DFT results

Ti$_{3}$P (P4$_{2}$/n), (111) surface by DFT-r2SCAN -> electron work function 3.76 eV
AlNi$_{4}$Ho (Cmmm), (041) surface, no spin by DFT-r2SCAN -> electron work function 4.02 eV
Ni$_{2}$CoHoB$_{2}$ (Cmmm), (111) surface, no spin by DFT (LDA) -> electron work function 4.41 eV
W$_{7}$V$_{2}$Nb (P2/m), (102) surface by DFT-r2SCAN -> electron work function 4.51 eV
L10 NiCo (P4/mmm), (101) surface by DFT-r2SCAN -> electron work function 5.00 eV
AlNiHf$_{6}$Sb (P-62c), (10-10) surface, no spin by DFT-r2SCAN -> electron work function 4.02 eV
CoTaSi (Pnma), (013) surface, no spin by DFT-PBEsol -> electron work function 4.53 eV
ErIr3B2 (P6/mmm), (20-21) surface by DFT-r2SCAN -> electron work function 4.40 eV
Ir$_{6}$Er$_{2}$B (Fm-3m), (331) surface by DFT-PBEsol -> electron work function 4.35 eV
Ir4Be3Si (I4/mmm), (116) surface by DFT-r2SCAN -> electron work function 5.00 eV
Zr3Ru (P4/mmm), (102) surface by DFT-r2SCAN -> electron work function 4.08 eV
TaNiB (Pnma), (210) surface, no spin by DFT-r2SCAN -> electron work function 4.62 eV
W$_{2}$TaB$_{6}$ (R-3m), (10-17) surface by DFT-r2SCAN -> electron work function 4.70 eV
HfTa3N6 (P21/m), (10-2) surface by DFT-r2SCAN -> electron work function 3.64 eV
Al$_{2}$Hf$_{6}$O (Fm-3m), (111) surface by DFT-r2SCAN -> electron work function 4.16 eV
Zr$_{3}$P (Pnma), (110) surface by DFT-PBEsol -> electron work function 3.83 eV